Computed values

| compound | space group | method | remark | result |
|---|---|---|---|---|
| Ba8AgAu5 | I-4, No. 82 | r²SCAN | - | elastic stiffness constant C16 0.0 GPa |
| CaPdAuBi | F-43m, No. 216 | r²SCAN | elastically unstable | elastic stiffness constant C11 76.2 GPa; elastic stiffness constant C12 79.0 GPa; elastic stiffness constant C44 31.8 GPa |
| PtS2Cl2 | C2/m, No. 12 | r²SCAN+rVV10 | - | elastic stiffness constant C46 -9.1 GPa |
| La5Sn2O12 | C2/m, No. 12 | r²SCAN | - | elastic stiffness constant C11 210 GPa; elastic stiffness constant C12 100 GPa; elastic stiffness constant C13 96.2 GPa; elastic stiffness constant C22 228 GPa; elastic stiffness constant C23 86.4 GPa; elastic stiffness constant C33 194 GPa |
| VCr5 | Cmmm, No. 65 | r²SCAN | - | elastic stiffness constant C44 82.7 GPa; elastic stiffness constant C55 86.2 GPa; elastic stiffness constant C66 126 GPa |
| Cr6BC3 | Amm2, No. 38 | r²SCAN | - | elastic stiffness constant C44 182 GPa; elastic stiffness constant C55 171 GPa; elastic stiffness constant C66 146 GPa |
| C18H42O2OsP2 | P-1 | r²SCAN+rVV10 | - | elastic stiffness constant C45 -0.8 GPa; elastic stiffness constant C46 -0.5 GPa; elastic stiffness constant C56 -0.1 GPa |
| IrAuSn4 | P4/mmm, No. 123 | r²SCAN | - | elastic stiffness constant C11 131 GPa; elastic stiffness constant C12 89.4 GPa; elastic stiffness constant C13 75.5 GPa; elastic stiffness constant C33 125 GPa; elastic stiffness constant C44 25.3 GPa; elastic stiffness constant C66 29.4 GPa |
| Ca2HgAs2 | Cmc21, No. 36 | r²SCAN+rVV10 | - | elastic stiffness constant C44 25.9 GPa; elastic stiffness constant C55 35.8 GPa; elastic stiffness constant C66 39.4 GPa |
| Y4PdPt5 | C2/m, No. 12 | r²SCAN | - | elastic stiffness constant C44 62.1 GPa; elastic stiffness constant C55 24.7 GPa; elastic stiffness constant C66 47.0 GPa; elastic stiffness constant C15 2.0 GPa; elastic stiffness constant C25 0.1 GPa; elastic stiffness constant C35 -7.2 GPa |
| Hf6CrSn2 | P-62m, No. 189 | r²SCAN | - | elastic stiffness constant C11 173 GPa; elastic stiffness constant C12 68.9 GPa; elastic stiffness constant C13 109 GPa; elastic stiffness constant C33 110 GPa; elastic stiffness constant C44 81.7 GPa |
| Rb2SeO4 | Pnma, No. 62 | r²SCAN | - | elastic stiffness constant C11 51.5 GPa; elastic stiffness constant C12 18.3 GPa; elastic stiffness constant C13 17.4 GPa; elastic stiffness constant C22 42.1 GPa; elastic stiffness constant C23 16.8 GPa; elastic stiffness constant C33 46.6 GPa |